First-principles data

When a F-for-C substitution next to a Mg-for-Si substitution in 4H-silicon carbide (4H polytype, charge 0, spin 1/2, on the hexagonal site of C and the quasi-cubic site of Si, about C1 symmetry, nucleus: C with 4 Si at 1.85 to 1.90 Å, 1.85 Å from the atom with the most spin) is calculated with HSE06 (remark: this charge is never the stable one), the smallest-magnitude principal value of the ¹³C hyperfine tensor is 8.65 MHz, the principal ¹³C hyperfine coupling constant of intermediate magnitude is 8.83 MHz, the A(¹³C) principal value (largest in magnitude) is 23.0 MHz and the core spin-polarisation contribution to the ¹³C Fermi contact term is -3.78 MHz.
When a substitutional Mo impurity in cubic diamond (carbon) (charge -1, spin 1/2, about D2d symmetry, nucleus: C with 3 C at 1.50 Å and 1 Mo at 1.86 Å, 1.86 Å from the atom with the most spin, mean of 4 alike) is calculated with HSE06, the smallest-magnitude principal value of the ¹³C hyperfine tensor is -12.5 MHz, the principal ¹³C hyperfine coupling constant of intermediate magnitude is -14.2 MHz, the A(¹³C) principal value (largest in magnitude) is -14.7 MHz and the core spin-polarisation contribution to the ¹³C Fermi contact term is 2.65 MHz.
We ran HSE06 on a C-for-O substitution next to an Y-for-Al substitution in alpha-alumina (R-3c) (charge -1, spin 1/2, about C1 symmetry, nucleus: C with 3 Al at 1.89 to 1.96 Å and 1 Y at 2.20 Å, part of the defect and with the most spin) and found that its smallest-magnitude principal value of the ¹³C hyperfine tensor is -22.5 MHz, its principal ¹³C hyperfine coupling constant of intermediate magnitude is -23.0 MHz, its A(¹³C) principal value (largest in magnitude) is 175 MHz and its core spin-polarisation contribution to the ¹³C Fermi contact term is -74.0 MHz.